Compound, System, Functional, Remark, Result
oxygen vacancy with incorporated nitrogen near the interface between amorphous HfO₂ and the amorphous InGaZn₄O₇ beneath it, "depth in a-InGaZn₄O₇ = 0.6 Å, relative to interface 1", DFT (r2SCAN), one site in one model; a nearby site is lower; a lower state of another sort isn't counted; includes a wider rearrangement of the stack; a lower structure may be missing; not checked against measurements, "passivation reaction energy referenced to N₂ molecules, with the Fermi level at mid-gap of amorphous InGaZn₄O₇ (negative = exothermic) 2.36 eV; defect passivation energy using NH₃ precursor, 3/2 H₂ released, mid-gap Fermi level of amorphous InGaZn₄O₇ (negative = energy released) 3.35 eV"
V_O + N near the interface of a-SiO₂ on a-InGaZnO₄ (model 2), "depth in a-InGaZnO₄ = 0.5 Å, relative to interface 1", hybrid DFT (HSE06), one site in one model; includes a wider rearrangement of the stack; a lower structure may be missing; not checked against measurements, "passivation reaction energy referenced to N₂ molecules, with the Fermi level at mid-gap of amorphous InGaZnO₄ (negative = exothermic) 3.02 eV; defect passivation energy using NH₃ precursor, 3/2 H₂ released, mid-gap Fermi level of amorphous InGaZnO₄ (negative = energy released) 4.13 eV"
oxygen vacancy complexed with nitrogen in the vicinity of the interface of amorphous Al₂O₃ with bixbyite-type In₂O₃(001), at a depth of 2.4 Å from interface 1 in bixbyite In₂O₃, DFT (r2SCAN), one site in one model; not checked against measurements, "reaction energy ΔE for passivation with a reservoir of N₂ molecules and the Fermi level in the middle of the bixbyite In₂O₃ band gap (exothermic if ΔE < 0) 3.08 eV; passivation reaction energy (negative if exothermic) from NH3, releasing 3/2 H2 (Fermi level at mid-gap of bixbyite In2O3) 4.07 eV"
oxygen vacancy with incorporated nitrogen near the interface between amorphous Al₂O₃ and the amorphous In₃GaZn₂O₈ beneath it, "depth in a-Al₂O₃ = 0.4 Å, relative to interface 1", HISS, one site in one model; a lower structure may be missing; not checked against measurements, "passivation reaction energy referenced to N₂ molecules, with the Fermi level at mid-gap of amorphous In₃GaZn₂O₈ (negative = exothermic) 4.12 eV; defect passivation energy using NH₃ precursor, 3/2 H₂ released, mid-gap Fermi level of amorphous In₃GaZn₂O₈ (negative = energy released) 5.35 eV"
oxygen vacancy with incorporated nitrogen near the interface between amorphous Al₂O₃ and the amorphous InGaZn₄O₇ beneath it, "depth in a-InGaZn₄O₇ = 6.4 Å, relative to interface 1", HISS, one site in one model; a lower structure may be missing; includes a wider rearrangement of the stack; not checked against measurements, "passivation reaction energy referenced to N₂ molecules, with the Fermi level at mid-gap of amorphous InGaZn₄O₇ (negative = exothermic) 2.20 eV; defect passivation energy using NH₃ precursor, 3/2 H₂ released, mid-gap Fermi level of amorphous InGaZn₄O₇ (negative = energy released) 3.43 eV"
oxygen vacancy with incorporated nitrogen near the interface between amorphous Al₂O₃ and the amorphous InGaZnO₄ beneath it, "depth in a-InGaZnO₄ = 1.5 Å, relative to interface 1", DFT (r2SCAN), one site in one model; a nearby site is lower; a lower state of another sort isn't counted; a lower structure may be missing; not checked against measurements, "passivation reaction energy referenced to N₂ molecules, with the Fermi level at mid-gap of amorphous InGaZnO₄ (negative = exothermic) 2.18 eV; defect passivation energy using NH₃ precursor, 3/2 H₂ released, mid-gap Fermi level of amorphous InGaZnO₄ (negative = energy released) 3.17 eV"
oxygen vacancy with incorporated nitrogen near the interface between amorphous HfO₂ and the amorphous InGa₃Zn₂O₈ beneath it, "depth in a-HfO₂ = 0.1 Å, relative to interface 2", HISS, one site in one model; the defect moves or rebonds away from this site; a lower structure may be missing; includes a wider rearrangement of the stack; its depth differs with its charge; not checked against measurements, "passivation reaction energy referenced to N₂ molecules, with the Fermi level at mid-gap of amorphous InGa₃Zn₂O₈ (negative = exothermic) 1.69 eV; defect passivation energy using NH₃ precursor, 3/2 H₂ released, mid-gap Fermi level of amorphous InGa₃Zn₂O₈ (negative = energy released) 2.92 eV"
an O vacancy with added N near the interface of SiO2 on Si3N4, 0.2 Å into the amorphous Si3N4 from interface 1, hybrid DFT (HSE06), one site in one model; not checked against measurements, "passivation reaction energy referenced to N₂ molecules, with the Fermi level at mid-gap of amorphous Si₃N₄ (negative = exothermic) -1.08 eV; defect passivation energy using NH₃ precursor, 3/2 H₂ released, mid-gap Fermi level of amorphous Si₃N₄ (negative = energy released) 0.04 eV"
an O vacancy with added N near the interface of amorphous HfO2 on amorphous In3GaZn2O8, 0.5 Å into the amorphous In3GaZn2O8 from interface 1, HISS, one site in one model; a lower structure may be missing; includes a wider rearrangement of the stack; not checked against measurements, "passivation reaction energy referenced to N₂ molecules, with the Fermi level at mid-gap of amorphous In₃GaZn₂O₈ (negative = exothermic) 1.20 eV; defect passivation energy using NH₃ precursor, 3/2 H₂ released, mid-gap Fermi level of amorphous In₃GaZn₂O₈ (negative = energy released) 2.42 eV"
oxygen vacancy with incorporated nitrogen near the interface between amorphous HfO₂ and the amorphous In₂O₃ beneath it, "depth in a-In₂O₃ = 1.3 Å, relative to interface 1", DFT (r2SCAN), one site in one model; a nearby site is lower; a lower state of another sort isn't counted; a lower structure may be missing; includes a wider rearrangement of the stack; an unsure charge correction; not checked against measurements, "passivation reaction energy referenced to N₂ molecules, with the Fermi level at mid-gap of amorphous In₂O₃ (negative = exothermic) 0.34 eV; defect passivation energy using NH₃ precursor, 3/2 H₂ released, mid-gap Fermi level of amorphous In₂O₃ (negative = energy released) 1.33 eV"
an O vacancy with added N near the interface of amorphous Al2O3 on amorphous InGa3Zn2O8, 2.6 Å into the amorphous InGa3Zn2O8 from interface 1, HISS, one site in one model; includes a wider rearrangement of the stack; a lower structure may be missing; not checked against measurements, "passivation reaction energy referenced to N₂ molecules, with the Fermi level at mid-gap of amorphous InGa₃Zn₂O₈ (negative = exothermic) 1.87 eV; defect passivation energy using NH₃ precursor, 3/2 H₂ released, mid-gap Fermi level of amorphous InGa₃Zn₂O₈ (negative = energy released) 3.09 eV"